Simulation summary

Within transition-state theory on optB88-vdW//r2SCAN+rVV10, the reaction O-[C3H9Si]* + InMe3 → O-InMe2* + [C3H9Si]Me (InMe3 = trimethylindium) at a full inhibitor layer of (dimethylamino)trimethylsilane (bound by SiMe3(NMe2) + H* → SiC3H9* + C2H7N; 2.8 per nm²) on non-crystalline SiO2 with 4.1 surface OH groups per square nanometer (surface cell area 1.45 nm², p = 10 Pa) (remark: not checked against measurements; one patch of a glass that a learned potential made; the slab has a lower form; with estimated vibrations) is found to have a log10 of the site-normalized net reaction rate in s⁻¹ at 150 °C, with competing channels neglected of -20.9, a log10 of the site-normalized net reaction rate in s⁻¹ at 250 °C, with competing channels neglected of -17.5 and a log10 of the site-normalized net reaction rate in s⁻¹ at 350 °C, with competing channels neglected of -15.1.

Within transition-state theory on r2SCAN+rVV10, the reaction N-H* + Ru(EtCp)2 → N-Ru(EtCp)* + EtCpH (Ru(EtCp)2 = bis(ethylcyclopentadienyl)ruthenium) at a full inhibitor layer of trichloro(propyl)silane (bound by Si(nPr)Cl3 + H* → SiC3H7Cl2* + HCl; 2.6 per nm²) on a-Si3N4 with 4.3 NH2/nm² and 4.3 NH/nm² (surface cell area 1.16 nm², p = 10 Pa) (remark: not checked against measurements; a higher saddle may lie on the way; its edge-sharing tetrahedra may be unusually reactive; one patch of a glass that a learned potential made; the slab has a lower form; with estimated vibrations) is found to have a log10 of the site-normalized net reaction rate in s⁻¹ at 150 °C, with competing channels neglected of -41.0, a log10 of the site-normalized net reaction rate in s⁻¹ at 250 °C, with competing channels neglected of -33.4 and a log10 of the site-normalized net reaction rate in s⁻¹ at 350 °C, with competing channels neglected of -28.3.

Within transition-state theory on optB88-vdW//r2SCAN+rVV10, the reaction Ru(dmbd)(CO)3 → Ru(CO)3* + dmbd* (Ru(dmbd)(CO)3 = tricarbonyl(2,3-dimethylbutadiene)ruthenium) at a full inhibitor layer of trimethoxy(propyl)silane (bound by Si(nPr)(OMe)3 → SiC5H13O2* + CH3O*; 1.7 per nm²), less one molecule per cell, on bare TiN(100) (1.78 nm² cell, gas at 10 Pa) (remark: not checked against measurements; a by-product's leaving isn't counted; an unconfirmed saddle; its electronic state is in doubt; with estimated vibrations) is found to have a log10 of the site-normalized net reaction rate in s⁻¹ at 150 °C, with competing channels neglected of -0.1, a log10 of the site-normalized net reaction rate in s⁻¹ at 250 °C, with competing channels neglected of 1.4 and a log10 of the site-normalized net reaction rate in s⁻¹ at 350 °C, with competing channels neglected of 0.6.

The reaction RuCp2 → C10H9Ru* + H* (by C-H scission; RuCp2 = bis(cyclopentadienyl)ruthenium) at a full inhibitor layer of pyridine (bound by pyridine → pyridine*; 2.5 per nm²) on bare ruthenium(0001) (surface cell area 1.57 nm², p = 10 Pa) was studied in transition-state theory on optB88-vdW//r2SCAN+rVV10 (remark: not checked against measurements; assumes that the H is carried off; the inhibitors move aside, over an unknown barrier; with estimated vibrations), where its log10 of the site-normalized net reaction rate in s⁻¹ at 150 °C, with competing channels neglected equals -4.8, its log10 of the site-normalized net reaction rate in s⁻¹ at 250 °C, with competing channels neglected equals -3.9 and its log10 of the site-normalized net reaction rate in s⁻¹ at 350 °C, with competing channels neglected equals -3.3.

Within transition-state theory on rev-vdW-DF2//r2SCAN+rVV10, the reaction O-H* + Hf(OtBu)4 → O-Hf(OtBu)3* + tBuOH (Hf(OtBu)4 = tetrakis(tert-butoxo)hafnium) at a full inhibitor layer of acetic acid (bound by AcOH + OH* → C2H3O2* + H2O; 6.7 per nm²), less one molecule per cell, on non-crystalline HfO2 with 6.7 surface OH groups per square nanometer (surface cell area 1.19 nm², p = 10 Pa) (remark: not checked against measurements; a higher saddle may lie on the way; a surface atom is drawn up, over an unknown barrier; an unconfirmed saddle; crowded by its periodic images; one patch of a glass that a learned potential made; with estimated vibrations) is found to have a log10 of the site-normalized net reaction rate in s⁻¹ at 150 °C, with competing channels neglected of -11.5, a log10 of the site-normalized net reaction rate in s⁻¹ at 250 °C, with competing channels neglected of -10.3 and a log10 of the site-normalized net reaction rate in s⁻¹ at 350 °C, with competing channels neglected of -9.5.

The reaction Mo(NtBu)2(NMe2)2 → Mo(NtBu)2(NMe2)* + NMe2* (Mo(NtBu)2(NMe2)2 = bis(tert-butylimido)bis(dimethylamido)molybdenum) at a full inhibitor layer of pyridine (bound by pyridine → C5H4N* + ½ H2; 4.7 per nm²), less one molecule per cell, on bare W(110) (1.48 nm² cell, gas at 10 Pa) was studied in transition-state theory on optB88-vdW//r2SCAN+rVV10 (remark: not checked against measurements; from a constrained structure, not a true saddle; the product can fall back, so it assumes a further step that takes 1 s; with estimated vibrations), where its log10 of the site-normalized net reaction rate in s⁻¹ at 150 °C, with competing channels neglected equals -28.5, its log10 of the site-normalized net reaction rate in s⁻¹ at 250 °C, with competing channels neglected equals -25.8 and its log10 of the site-normalized net reaction rate in s⁻¹ at 350 °C, with competing channels neglected equals -24.8.